the PdSn$_{4}$ (001) surface in Ccce, orthorhombic (thickness t = 12.8 Å) was studied in PBEsol, where its surface energy σ equals 0.80 J/m2.
the MgSc$_{2}$Al (110) surface in Fm$\bar{3}$m, cubic (thickness t = 4.9 Å) was studied in PBE (remark: doubtful: it includes the strain energy of another functional's geometry), where its surface energy σ equals 1.26 J/m2.
the TiMo$_{2}$ (010) surface in Fmmm, orthorhombic (thickness t = 4.6 Å) was studied in r²SCAN (remark: doubtful: it includes the strain energy of another functional's geometry), where its surface energy σ equals 2.64 J/m2.
Within LDA, the chalcopyrite CuAlSe$_{2}$ (110) surface (thickness t = 3.9 Å) (remark: doubtful: it includes the strain energy of another functional's geometry) is found to have a surface energy σ of 0.50 J/m2.
Within SevenNet-0 (machine-learned potential), the (11-20) surface of HfZr3 in P-6m2 (9.5 Å film) is found to have a surface energy σ of 1.59 J/m2.
the HfZrNbN$_{3}$ (010) surface in Imm2, orthorhombic (thickness t = 9.0 Å) was studied in PET-MAD-S 1.6 (machine-learned potential), where its surface energy σ equals 1.31 J/m2.
the RhSn (001) surface in P2$_{1}$3, cubic (thickness t = 10.3 Å) was studied in PET-OMat-S (machine-learned potential), where its surface energy σ equals 0.94 J/m2.
Within r²SCAN, the orthorhombic CaCl$_{2}$ (001) surface in Pnnm, orthorhombic (thickness t = 10.3 Å) is found to have a surface energy σ of 0.47 J/m2.
Within PBEsol, the NiCu (11$\bar{2}$0) surface in P$\bar{6}$m2, hexagonal (thickness t = 6.2 Å) is found to have a surface energy σ of 2.32 J/m2.
the ordered AgI$_{0.5}$Br$_{0.5}$ (100) surface in P4/nmm, tetragonal (thickness t = 8.6 Å) was studied in PET-OMat-S (machine-learned potential), where its surface energy σ equals -0.05 J/m2.
the LiGa$_{3}$ (111) surface in Pm$\bar{3}$m, cubic (thickness t = 7.0 Å) was studied in PBE, where its surface energy σ equals 0.49 J/m2.
Within PBEsol, the ordered Ta$_{0.5}$Nb$_{0.5}$P (010) surface in Pmm2, orthorhombic (thickness t = 5.0 Å) is found to have a surface energy σ of 3.00 J/m2.
Within PBE, the (110) surface of TaAs in I41md (7.3 Å film) is found to have a surface energy σ of 1.90 J/m2.
Within PBEsol, the (11-20) surface of InAlSbAs in P3m1 (19.7 Å film) (remark: doubtful: it includes the strain energy of another functional's geometry) is found to have a surface energy σ of 0.51 J/m2.
Within r²SCAN, the TiW (100) surface in Cmmm, orthorhombic (thickness t = 7.8 Å) (remark: doubtful: it includes the strain energy of another functional's geometry) is found to have a surface energy σ of 2.77 J/m2.
Within LDA, the TaNbO$_{5}$ (100) surface in Pmn2$_{1}$, orthorhombic (thickness t = 5.7 Å) is found to have a surface energy σ of 0.87 J/m2.